DFT (LDA) gives CsNaGeAs2 (Ima2) a m$_{e}$* of 0.17 mₑ.

DFT-PBE gives orthorhombic CuNiCl$_{4}$ (Cmmm) a total magnetic moment per atom of 0.2 μ_B/atom.

DFT (LDA) gives hexagonal LaY (P-6m2) (at 4 GPa) a unit-cell parameter a of 3.443 Å, a c-axis length of 5.584 Å, a crystallographic density D$_{x}$ of 6.599 g/cm^3, a mean nearest-neighbor separation of 3.427 Å, a minimum first-shell distance around Y of 3.427 Å and a distance from yttrium to the furthest atom in its first coordination sphere of 3.443 Å.

DFT (LDA) gives trigonal VSe$_{2}$ (P-3m1) a density of states N(E) averaged over approximately E$_{F}$ ± 0.2 eV of 0.752 states/eV per atom, a Fermi velocity averaged over the Fermi surface of 3.257 10⁵ m/s and a largest local spin magnetic moment μ$_{spin}$ of 0.001 μB.

WC gives vacancy-ordered double perovskite K$_{2}$TiCl$_{6}$ (remark: doubtful) a m$_{e}$* of 2.10 mₑ.

DFT-PBEsol predicts that Ni2Cu3 (C2/m) (+1.5% biaxial strain in the (100) plane, other dimensions held) (remark: doubtful) has a density of states N(E) averaged over approximately E$_{F}$ ± 0.2 eV of 0.744 states/eV per atom and an E(ε) − E(0) of 6.104 meV atom⁻¹.

DFT (LDA) gives ScAlO3 (P63/mmc) an elastic modulus C$_{13}$ of 157.8 GPa, an elastic modulus C$_{33}$ of 327.9 GPa, an elastic modulus C$_{44}$ of 142.6 GPa, a VRH Poisson's ratio of 0.286, a polycrystalline P-wave velocity of 9.597 km/s and a shear sound speed (polycrystalline) of 5.253 km/s. Measurements on ScAlO3 (perovskite, Pnma) find a longitudinal speed of sound of 10.08 km/s (isotropic aggregate) and a transverse speed of sound of 5.72 km/s (isotropic aggregate).

PBE+D3 gives InGaSSe (R3m) a m$_{h}$* (harmonic average over directions) of 0.231 mₑ, a modulus of rigidity (Hill average) of 19.40 GPa, a Hill Young's modulus E$_{H}$ of 48.55 GPa, an elastic modulus C$_{11}$ of 83.24 GPa and an elastic modulus C$_{12}$ of 23.74 GPa.

DFT-PBEsol predicts that cubic SnP has a unit-cell parameter a of 5.516 Å, a crystallographic density D$_{x}$ of 5.923 g/cm^3, a mean nearest-neighbor separation of 2.758 Å, a minimum first-shell distance around Sn of 2.758 Å and a distance from tin to the furthest atom in its first coordination sphere of 2.758 Å. When it is measured, a = 5.536 Å (NaCl type, high-pressure phase quenched to ambient, powder X-ray diffraction) and the density is 5.86 g/cm³ (NaCl type, high-pressure phase quenched to ambient, powder X-ray diffraction).

DFT-PBEsol predicts that tetragonal CaIn$_{2}$Si$_{2}$ (P4mm) has a heat of formation of 0.0 eV per atom.

mBJ gives Ga3Al2P2As3 (Imm2) a m$_{h}$* (harmonic average over directions) of 0.271 mₑ.

Stillinger-Weber (force field) gives rhombohedral CdZn$_{4}$S$_{4}$Se (R3m) a V/N of 21 A^3/atom.

PET-OMAD-S (machine-learned potential) predicts that rock-salt ZrN (Fm-3m) (+1.6% biaxial strain in the (001) plane) (remark: without LO-TO splitting) has a highest phonon wavenumber at q = 0 (without LO–TO splitting) of 504 cm^-1.

DFT (LDA) predicts that CuI2 (P4/mmm) (remark: doubtful) has a density of states N(E) averaged over approximately E$_{F}$ ± 0.2 eV of 0.503 states/eV per atom.

DFT-PBE predicts that tetragonal FeNiN (P4/mmm) has a calculated band gap of 0.0 eV.

DFT-PBE predicts that SiGe3O8 (C2) (-2% uniaxial strain along [010]) has a calculated lowest direct bandgap of 3.893 eV.